Calculated properties

- bare Ir(111), surface Ir atom (bonded to 9 Ir, and to N of the adsorbate; 0.1 Å above the adsorbate-free surface's top heavy atom; one of 3 alike) beside intact adsorbed NH, coverage 0.98 per nm²: RPBE ΔSCF on r2SCAN+rVV10 geometries Ir 4f7/2 XPS peak position on a Fermi-referenced binding-energy scale calibrated with one measured line 60.60 eV, Ir 4f7/2 binding energy shift relative to the substrate peak -0.21 eV
- reduced-density amorphous InGaZnO₄ (ρ = 5.53 g cm⁻³), In atom (neighbours O at 2.05, 2.05, 2.09, 2.13 and 2.46 Å; nearest metal In at 3.28 Å; 4.41 Å from the defect) at interstitial H (charge 0; as H on metal; nearest metals Zn at 1.8 Å, In at 2.2 Å, In at 3.0 Å, Zn at 3.1 Å and Zn at 3.3 Å): r2SCAN (remark: a learned potential made the glass; the structure isn't a minimum in HSE06; this method's Ga and In couplings were 30 to 70% too small in two measured radicals; the isotropic part lacks core polarization; this form is never the stable one in HSE06) isotropic part of the ¹¹⁵In hyperfine tensor -77.5 MHz, A_min(¹¹⁵In) (hyperfine principal value of smallest magnitude) -72.6 MHz, principal value of A(¹¹⁵In) with the second-largest magnitude -79.1 MHz, ¹¹⁵In HFCC (largest-magnitude principal component) -80.7 MHz